First-principles data

| crystal | system | method | remark | result |
|---|---|---|---|---|
| pristine monoclinic ZrO2(-111) | I atom (bonded to Zr of the surface) of intact adsorbed SiH2I2, coverage 0.75 per nm² | r2SCAN ΔSCF on r2SCAN+rVV10 geometries | not checked against measurements; partly dissociated, with a bond stretched by over 18%; at best metastable, as a reacted form is lower | I 3d5/2 binding energy minus that of I bonded to Si in gaseous SiH2I2 -2.49 eV; I 3d5/2 BE shift, initial-state part (reference: I bonded to Si in gas-phase SiH2I2) -0.94 eV; final-state relaxation contribution to the I 3d5/2 chemical shift from iodine bonded to silicon in the free SiH2I2 molecule -1.55 eV |
| (111)-oriented CoSi2 with a bare surface ending in the atomic planes Si, Co, Si | I atom (bonded to Si, and to Si and Co of the surface; one of 2 alike) of intact adsorbed SiI4, coverage 0.91 per nm² | r2SCAN ΔSCF on r2SCAN+rVV10 geometries | not checked against measurements; at best metastable, as a reacted form is lower | I 3d5/2 BE shift (after adding the work function of the surface without adsorbates, reference: I attached to Si in SiI4 vapor) -1.47 eV; I 3d5/2 BE shift, initial-state part (adsorbate-free surface WF added, reference: I bonded to Si in gas-phase SiI4) 1.23 eV; I 3d5/2 BE shift due to final-state effects, referenced to I bound to Si in SiI4 vapor (WF of the adsorbate-free surface added to the BE) -2.70 eV |
| gaseous iodine pentafluoride (IF5) | I atom (bonded to 5 F), isolated molecule | all-electron r2SCAN ΔSCF on r2SCAN+rVV10 geometries | - | I 3d5/2 binding energy minus that of I bonded to H in gaseous HI 6.08 eV |
| hydroxylated monoclinic HfO2(-111), with 2.3 terminal OH and 2.3 bridging OH per nm² | I atom (bonded to H, and to Hf of the surface) of intact adsorbed HI, coverage 0.76 per nm² | PBEsol ΔSCF on r2SCAN+rVV10 geometries | not checked against measurements; at best metastable, as a reacted form is lower | I 3d5/2 binding energy minus that of I bonded to H in gaseous HI -1.33 eV |
| gaseous indium triiodide (InI3) | I atom (bonded to In; one of 3 alike), isolated molecule | all-electron r2SCAN ΔSCF on r2SCAN+rVV10 geometries | its lab check passed, but lacked some of these elements | I 3d5/2 binding energy minus that of I bonded to H in gaseous HI -1.15 eV |
| clean MgO(100) slab | I atom (bonded to Si, and to Mg of the surface; one of 2 alike) of intact adsorbed SiH2I2, coverage 0.71 per nm² | PBEsol ΔSCF on r2SCAN+rVV10 geometries | not checked against measurements | I 3d5/2 binding energy minus that of I bonded to Si in gaseous SiH2I2 -2.73 eV |
| clean NiSi(010) slab (Miller indices referred to the Pnma cell with b shortest) | I atom (bonded to Hf, and to Ni of the surface; one of 2 alike) of intact adsorbed HfI4, coverage 0.89 per nm² | r2SCAN ΔSCF on r2SCAN+rVV10 geometries | not checked against measurements; the thin slab distorts; the surface is metastable, as it has a lower form; partly dissociated, with a bond stretched by over 18%; at best metastable, as a reacted form is lower | I 3d5/2 BE shift (after adding the work function of the surface without adsorbates, reference: I attached to Hf in HfI4 vapor) -2.29 eV; I 3d5/2 BE shift, initial-state part (adsorbate-free surface WF added, reference: I bonded to Hf in gas-phase HfI4) -0.06 eV; I 3d5/2 BE shift due to final-state effects, referenced to I bound to Hf in HfI4 vapor (WF of the adsorbate-free surface added to the BE) -2.23 eV |
| Si(100)-(2×1), with one NH2 and one H on each dimer, and every NH2 on the same side of the row | I atom (bonded to Si; accepting an H bond from N) of intact adsorbed SiH2I2, coverage 0.85 per nm² | PBEsol ΔSCF on r2SCAN+rVV10 geometries | not checked against measurements; at best metastable, as a reacted form is lower | I 3d5/2 binding energy minus that of I bonded to Si in gaseous SiH2I2 -3.57 eV |
| clean GaN(10-10) slab | I atom (bonded to Ga of the surface) of reacted SiH2I2 (split into H2ISi (on Ga and N) and I (on Ga)), coverage 1.01 per nm² | HSE06 ΔSCF on r2SCAN+rVV10 geometries | not checked against measurements; other products may be lower | I 3d5/2 binding energy minus that of I bonded to Si in gaseous SiH2I2 -2.20 eV |